Computed values

compound; system; method; CBM depth below vacuum [eV]; experimental value
trigonal tellurium(0001) surface; t_film = 6.0 Å; DFT (PBEsol); 4.91; Te (P3121): electron affinity = 4.6 eV
InP; (110) film, about 10 Å thick, with Sb for the outermost P; DFT (PBEsol); 4.01; -